Calculated properties

CoSi in P213, antisite disorder, long-range order parameter 0.50, where 1 is ordered and 0 random, begun with parallel moments by PBEsol (remark: the lattice partly rebuilt itself on relaxing; a cell changed shape, which a film might not allow; not fully relaxed) -> typical nearest-neighbour Co–Co separation 2.51 Å, typical nearest-neighbor distance from Co to Si 2.23 Å, typical nearest-neighbour Si–Si separation 2.49 Å